DFT results

anatase TiO2 (I41/amd), vacancy of O next to a vacancy of Ti, charge -1, spin 1/2, about Cs symmetry | hybrid DFT (HSE06) (remark: this charge is never the stable one) | net spin on all the O atoms: 1.06 electrons | net spin on all the Ti atoms: -0.06 electrons
amorphous ternary oxide containing gallium and zinc in a mole ratio of 1 to 5, O atom (of a hydroxyl; neighbours Zn at 1.93 Å (which has 4 O), Zn at 2.06 Å (4 O); H at 0.988 Å; 0.99 Å from the defect) at interstitial H (charge -1; as a hydroxyl; nearest metals Zn at 2.4 Å, Zn at 2.4 Å, Zn at 2.6 Å, Zn at 2.6 Å and Zn at 3.3 Å) | LAK ΔSCF on r2SCAN geometries (remark: a learned potential made the glass; it may ionize in a larger cell; metals trap two of the electrons, and in HSE06 such forms are almost never as stable as charge +1; includes a lasting rearrangement of the glass; without the cell's charged background, about 0.2 eV higher per unit of positive charge) | core-level O 1s binding-energy shift (relative to its element's mean in the defect-free film): 0.53 eV
interstitial H near the Al2O3/Si(001) interface, 0.2 Å into the Si from interface 2, the lower (001) face of Si against Al2O3, bonded to 1 O at charge +1, bonded to 1 Si at charge -1 | TASK (remark: one site in one model; one charge is only metastable; not converged with the cell's size; its depth differs with its charge; the same calculation in HSE06 missed its lab check) | transition level above valence band of Si (+1/-1): -0.01 eV
densified amorphous SiO2, one NO molecule, at one cell's bottleneck, in a ring of 8 Si and 8 O atoms, centred 1.93 Å from the nearest atom of the undisturbed glass, closest contact O to O 2.39 Å, at the transition state | r2SCAN+rVV10 (remark: the glass is a bond-switching model; the search can miss sites where the gas takes an electron or reacts) | harmonic wavenumber of the guest with the glass held still (highest mode): 1970 cm-1 | harmonic wavenumber of the guest with the glass held still (2nd highest mode): 350 cm-1 | harmonic wavenumber of the guest with the glass held still (3rd highest mode): 270 cm-1 | harmonic wavenumber of the guest with the glass held still (4th highest mode): 230 cm-1 | harmonic wavenumber of the guest with the glass held still (5th highest mode): 160 cm-1
F at the Rh/TiN coincidence phase boundary with (111) planes facing each other and N-terminated TiN, A = 1.00 nm² per solute, coincidence lattice of 16:13 surface meshes, azimuthal rotation 13.9°, TiN strained by -0.4% and -0.4% | RPBE (remark: not checked against measurements; an idealized interface, with no sites tried inside the TiN; a lower, rearranged form isn't counted) | segregation energy from a substitutional site in bulk Rh (negative if bound) (most stable site): -1.65 eV
gas-phase reaction cyclo[C(CH3)(SiH3)CHCHCHCH] → cyclo[C(CH2)CHCHCHCH] + SiH4 | transition-state theory on CCSD(T)//PBE0-D3(BJ) with Lindemann falloff (remark: the same calculation in ωB97M-V missed its lab check on main-group rates) | log10 of the rate constant in s⁻¹ (300 °C, in 100 Pa of N2): -14.6
gas-phase dissociative ionization e⁻ + SeMe(CF3) → Se(CF3)⁺ + CH3 + 2 e⁻ | CCSD(T)//ωB97X-D3(BJ) (remark: not checked against measurements) | thermochemical threshold energy at 0 K: 12.76 eV
Mo(110)/a-Al2O3/Mo(110) stack with 6.2 extra O atoms per nm², Al atom (bonded to 4 O at 1.77 to 1.79 Å; 3.2 Å into the amorphous Al2O3 from the electrode's outer plane) in a stack | PBEsol ΔSCF on r2SCAN geometries (remark: atoms' shifts narrowly missed their lab check; one small model of the interface; the stack has a lower, rebuilt form; the oxide's binding energies are probably too high) | core-level Al 2p binding energy (from the Fermi level, calibrated to one measured line): 75.50 eV